r²SCAN run on BiSn₄PTe₄ (I4/m) finished: bulk modulus = 43 GPa
r2SCAN+rVV10 run on Cs(OF₂)(PF₆) (P1̄) finished: bulk modulus = 16 GPa
r2SCAN+D4 run on AlGeS (R-3m) finished: bulk modulus = 40 GPa
r2SCAN+U run on CaMn₄O₅ (I4̄) finished: bulk modulus = 110 GPa
PBEsol run on ScZrN2 (R-3m) finished: bulk modulus = 239 GPa
r2SCAN+rVV10 run on Li₈Cu₃ZnGe₄ (P4̄3m) finished: bulk modulus = 67 GPa
r²SCAN run on Fe₃Co₂NiSi₂ (P4̄m2) finished: bulk modulus = 210 GPa
r2SCAN+U run on CsFeO2 (I-42d) finished: bulk modulus = 62 GPa
r²SCAN run on Ba3Mg2As2F4 (I4/mmm) finished: bulk modulus = 51 GPa
r²SCAN run on SrMnVO₅ (Pbam) finished: bulk modulus = 122 GPa
r²SCAN run on LiNi₂P₂ (I4/mmm) finished: bulk modulus = 132 GPa
r²SCAN run on OsIr2ZnGa2Ge2 (Pnn2) finished: bulk modulus = 187 GPa
r²SCAN run on InTiNb₂O₆ (P6₃/mcm) finished: bulk modulus = 162 GPa
r²SCAN run on BiZr₃Te₂ (P6̄2m) finished: bulk modulus = 95 GPa
r2SCAN+U run on K₃NiO₄ (Fmm2) finished: bulk modulus = 35 GPa
r²SCAN run on YScSi₂O₄N₂ (P1̄) finished: bulk modulus = 134 GPa